First-principles data

compound; system; functional; smallest Ce–O_carboxyl WBI; WBI_max for Ce–O(carboxyl); Wiberg bond index between Ce and the ligand's alcohol OH; WBO(Ce–OH); minimum Ce–water Wiberg bond order; largest Wiberg index between cerium and any aqua ligand
aqueous [Ce(C4H4O6)(OH)(H2O)4]⁺; "dodecahedral, singlet, ligand bound by 1 alcohol OH and 2 carboxyl O, protonated at alcohol O and coordinated alcohol O; ligand, in any protonation state: L-tartrate"; ωB97M-V/SMD//B3LYP-D4 with no outer waters; 0.60; 0.68; 0.30; 1.30; 0.34; 0.36